Compound & Case & Theory & Remark & Result \\
\hline
amorphous InGaZnO_x (In/Ga/Zn molar ratio 2/1/1) & In atom (with a share of the trapped electrons; neighbours O at 2.16, 2.24, 2.26 and 2.27 Å; nearest metal In at 2.87 Å; 1.71 Å from the defect) at an O vacancy with one H 2.6 Å away (charge -1; as H on metal; the missing O was bonded to 3 In; the metals nearest to the vacant site are In at 1.7 Å, In at 1.8 Å, In at 2.3 Å, In at 3.1 Å and Ga at 3.4 Å) & LAK ΔSCF on r2SCAN geometries & not checked against measurements; a learned potential made the glass; it may ionize in a larger cell; metals trap two of the electrons, and in HSE06 such forms are almost never as stable as charge +1; without the cell's charged background, about 0.2 eV higher per unit of positive charge & ΔE$_{B}$(In 3d) with respect to the pristine-film In average -0.48 eV \\
simulation model 2 of a non-crystalline SiO$_{2}$ layer over non-crystalline InGaZnO$_{4}$ & O vacancy with 2 N in place of 2 O beside it (charge +6; 4.0 Å into the amorphous InGaZnO4 from the interface; nearest its centre are N at 1.0 Å, N at 1.0 Å and O at 2.6 Å) in a stack & PBEsol on HSE06 geometries & atoms' shifts narrowly missed their lab check; one small model of the interface; includes a wider rearrangement of the stack; an unsure alignment; atoms move off their sites; the defect has rebonded away from its first site & defect-induced Ga 2p core-level binding energy shift (initial-state approximation, single atom at 3.2 Å from the defect centre, lower-valued of 2 groups there) 0.60 eV; defect-induced Ga 2p core-level binding energy shift (initial-state approximation, single atom at 3.2 Å from the defect centre, higher-valued of 2 groups there) 1.11 eV; initial-state In 3d XPS shift produced by the defect at a single atomic site 3.5 Å from its center 1.89 eV; initial-state Zn 2p XPS shift produced by the defect at a single atomic site 3.6 Å from its center 1.06 eV; initial-state O 1s XPS shift produced by the defect at a single atomic site 3.7 Å from its center 1.11 eV; initial-state Zn 2p XPS shift produced by the defect at a single atomic site 3.7 Å from its center 1.04 eV \\